compound & symmetry & system & method & result \\
\hline
tetragonal ScIrSn & P4/nmm, no. 129 & - & r2SCAN & N(E) within ~0.4 eV of EF 0.330 states/eV per atom \\
hexagonal La₃RhAl₃Ge₂ & P6̄2m, no. 189 & (101̄0) facet, 12.5 Å film & HSE06 & vacuum work function 2.61 eV \\
trigonal YInSe₃ & P3m1, no. 156 & - & rVV10 & incompressibility 36 GPa \\
HfV2O7 & Pa-3 & Sc substituting for Hf, 1 in 4 & HISS & calculated max. energy gap near EF 4.671 eV; calculated E_LUMO − E_HOMO 0.000 eV; total magnetic moment per cell 1 Bohr magnetons; maximum local spin moment 0.089 Bohr magnetons \\